We ran r2SCAN+rVV10 on bis(cyclopentadienyl)dihydridomolybdenum adsorbed on a full inhibitor layer of aniline (bound by aniline → C6H6N* + ½ H2; 4.5 per nm²), less one molecule per cell, on clean (100)-oriented TiN surface (cell footprint 1.78 nm²) and found that its shortest distance from the molecule's C to the surface's Ti is 2.69 Å, its height of the precursor's Mo relative to the undisturbed layer's topmost non-H atom is -1.0 Å and its q_Bader of the adsorbed molecule is 0.01 e.